Formula & Theory & Remark & Result \\
\hline
the reaction CH2CHCC* → CHCHCC* + H* on Rh(100) & r2SCAN+rVV10//rev-vdW-DF2 & not checked against measurements & reaction energy relative to isolated adsorbed species, without coadsorbate interactions -0.14 eV \\
gas-phase formation of TaH$_{4}$I and SiH$_{3}$I from TaH$_{3}$I$_{2}$ and SiH$_{4}$ via ligand exchange & CCSD(T)//ωB97X-D3(BJ) & not checked against measurements; the saddle lies below the separated products; its basis overbinds saddles with such heavy atoms, so the barrier is probably too low & Δ‡H at 298 K (singlet PES, referenced to separated reactants) 50.0 kJ/mol \\